Simulation summary

1. amorphous indium-zinc oxide (1:1 In:Zn), Zn atom (bonded to 4 O; 3.26 Å from the defect) at an O vacancy with one H 4.1 Å away (charge -1; as H on metal; the missing O was bonded to 2 In and 2 Zn; the metals nearest to the vacant site are Zn at 1.6 Å, In at 1.8 Å, In at 2.5 Å, In at 3.1 Å and Zn at 3.3 Å): DFT-r2SCAN (remark: such values missed their lab check; a learned potential made the glass; metals trap two of the electrons, and in HSE06 such forms are almost never as stable as charge +1) QCC C_Q for Zn-67 19.6 MHz, EFG asymmetry parameter η 0.45
2. interstitial oxygen near the interface between amorphous ZrO2 and the underlying amorphous Al2O3, a-Al2O3, 2.7 Å from interface 1, neighbours 1 Al + 1 O at q = +2, 2 Al + 1 Zr at q = -2: HISS (remark: one site in one model; shallow levels aren't counted; its depth differs with its charge) thermodynamically stable charge state with E_F at the valence band maximum of amorphous ZrO2 2 e, stable charge state with the Fermi level at the conduction band minimum of a-ZrO2 -2 e
3. Al3Ti (space group I4/mmm), free-standing 0.75 nm diameter [001] nanowire, D022 structure, 24 atoms per repeat, as Al18Ti6: RPBE on rescaled r²SCAN geometries (remark: this method missed its lab check on elements' work functions; partly reconstructed from the ideal cut) work function 3.74 eV
4. adlayer of acac on Al/Cu-terminated θ-CuAl2(101), 1.88 nm² cell, acac: acetylacetonate: r²SCAN+rVV10//rev-vdW-DF2 (remark: not checked against measurements; the surface itself rearranges) mean formation energy per adsorbate at 4.3 per nm², referenced to CH4(g), H2O(g) and H2(g) 4.73 eV
5. Ta at the coherent interface of Rh(111) with Ru(0001), most stable site, one solute atom per 0.75 nm², matched at 1:1 surface cells, rotated by 0°, Ru strained by -0.6% and -0.6%: DFT-r2SCAN (remark: an idealized interface, with no sites tried inside the Ru) distance between the tantalum solute and its closest rhodium neighbor 2.68 angstrom, q_Bader of the Ta solute 1.60 e, Voronoi atomic volume of segregated Ta 13.8 Å^3
6. thermal ALD growth of Mo on the Mo(111) surface by alternating pulses of CpMo(η3-allyl)(CO)2 and HCOOH, doses: 10 Pa for 2 s then 100 Pa for 10 s, with 5 s purges: a mean-field microkinetic model on RPBE//rev-vdW-DF2 (worse than guessing on published processes) (remark: this model missed its lab check; the precursor already loosens a ligand as it lands; the model has no sink for the precursor's carbon, so any that stays limits growth; saturation is unsure, as dense layers rebuild the surface) ALD window lower temperature limit, 50–400 °C scan 400 °C
7. monoclinic zirconia (space group #14), zirconium-site aluminum paired with a fluorine interstitial defect (Al_Zr–F_i), charge -1, spin 1/2, about C1 symmetry, nucleus: O with 3 Zr at 2.05 to 2.11 Å, 4.6 Å from the atom with the most spin: DFT-HSE06 (remark: this charge is never the stable one) ¹⁷O isotropic hyperfine coupling constant -4.32 MHz, ¹⁷O anisotropic HFCC A_aniso (A∥ = A_iso + 2A_aniso) -2.94 MHz, eQV_zz/h at the ¹⁷O nucleus -0.83 MHz, EFG asymmetry parameter η 0.32, spin density integrated over the atom's Voronoi cell 0.017 electrons, N_s↑ − N_s↓ in the atom's PAW sphere 0.001 electrons
8. Ga vacancy near the Si3N4 interface on both polar faces of Al0.25Ga0.75N, depth 3.2 Å into Al0.25Ga0.75N from interface 1 (metal-face Al0.25Ga0.75N(0001)/Si3N4 interface), bonded to 4 N: DFT-HSE06 (remark: one site in one model; the defect moves or rebonds away from this site; this method missed its lab check; includes rebonding) ΔQ = (Σ m_i ΔR_i²)^½ between charge states +3 and 0 12.4 amu^½ Å
9. monoclinic hafnium oxide, hafnium-site rhenium (Re_Hf): DFT-HSE06 lowest stable defect charge state -5 e
10. wurtzite BeO (space group P63mc), F on O's site next to F on O's site, in its lowest form at each charge: DD-r²SCAN (remark: the pair may not be bound; not checked against measurements) E(+2/0) - E_VBM 8.11 eV, shift per unit pressure of the (+2/0) defect level measured from the valence band edge, E_T − E_V 11 meV/GPa, linear pressure coefficient of E_CBM − ε(+2/0) 40 meV/GPa
11. a-InGaZnO (In:Ga:Zn = 2:3:1), O atom (bonded to 1 In, 1 Ga and 1 Zn at 1.86 to 2.11 Å), undefected host, quenched structure no. 7: LAK on r²SCAN geometries (remark: such values missed their lab check; a learned potential made the glass) ¹⁷O quadrupole coupling constant (C_Q) 4.95 MHz
12. quartz (silica) (space group #154), silicon-site osmium (Os_Si), defect charge -1, electron spin 3/2, point symmetry ~C2: r²SCAN on HSE06 geometries spin population summed over all O atoms 0.77 electrons, spin population summed over all Os atoms 2.20 electrons, spin population summed over all Si atoms 0.03 electrons
13. surface step Ir(COD)* + O* → Ir(cyclo[CH2CH2CHCHCH2CHCHCH])* + OH* on Ir(100), cod: 1,5-cyclooctadiene: RPBE//rev-vdW-DF2 (remark: this method puts whole depositions too far uphill) reaction energy at infinite separation of the adsorbed species 0.01 eV
14. AlN(0001), with three F for every four top Al atoms, surface Al atom (bonded to F and 3 N; 1.7 Å below the adsorbate-free surface's top heavy atom) beside intact adsorbed HBr, coverage 1.00 per nm²: HSE06 ΔSCF on r²SCAN+rVV10 geometries (remark: its lab check passed, but had no case like this; the slab has an unscreened polarization field; the slab's own field lowers the top's lines by roughly 0.55 eV against the substrate's; at best metastable, as a reacted form is lower; a bond of the surface opens) XPS chemical shift of Al 2p3/2 from the substrate component -0.32 eV
15. beta-Ga2O3 (space group C2/m), Ir on Ga's site, on the Ga site with 6 O neighbours at a mean 2.00 Å, net spin 1 μB at charge +1 and 0 μB at charge 0: DD-r²SCAN (remark: such barriers missed their lab check, and real ones can be far lower) ΔE_b for electron capture, q = +1 (classical, from potential energy curves along the configuration coordinate) 0.94 eV, Marcus barrier for electron capture in charge state +1 0.94 eV
16. reaction Ru(C2H5)Cp(CO)2* → RuCp(CO)2* + C2H5* on Ru(10-15) precovered with 4.1 C2H5 per nm², 1.69 nm² of surface per periodic cell: r²SCAN+rVV10//rev-vdW-DF2 (remark: the same calculation in rev-vdW-DF2 missed its lab check on clean surfaces' barriers) activation energy from the adsorbed reactant 0.71 eV